Computed values

r2SCAN ΔSCF on r2SCAN+rVV10 geometries run on uncovered (110) face of molybdenum, surface Mo atom (bonded to 10 Mo, and to Cl and Ti of the adsorbate; 0.1 Å above the adsorbate-free surface's top heavy atom; one of 3 alike) beside the adsorbed product of the step TiCl3* → TiCl2* + Cl* (earlier: TiCl4 dissociates at its bond to Cl), adsorbate coverage of 0.89 per nm² (remark: its lab check passed, but had no case like this; the product may have lower forms) finished: core-level Mo 3d5/2 binding energy (from the Fermi level, calibrated to one measured line) = 227.75 eV, core-level Mo 3d5/2 binding-energy shift (relative to the substrate's own line) = -0.15 eV, initial-state part of the Mo 3d5/2 shift (relative to the substrate's own line) = -0.04 eV, final-state (screening) part of the Mo 3d5/2 shift (relative to the substrate's own line) = -0.11 eV